First-principles data

1. ScNbO4 (C2/m), +1.6% biaxial strain in the (001) plane: MACE-MPA-0 (machine-learned potential) mean atomic volume 14.5 Å³/atom
2. hexagonal CaCdAsH (P6_3mc, No. 186), +0.5% uniaxial strain along [11-20]: r2SCAN+D3(BJ) lowest q = 0 optical phonon frequency ν_opt (minus sign if imaginary) 61.83 cm^-1, average high-frequency dielectric constant 8.182, directionally averaged long-wavelength refractive index 2.860
3. orthorhombic PbZn3Se3Te (Pmm2, No. 25): DFT (PBEsol) mean atomic volume 27.2 Å³/atom
4. monoclinic Pt6CdAg3 (Pm, No. 6): r2SCAN meta-GGA DOS near EF (about ±0.2 eV) 0.554 states/eV per atom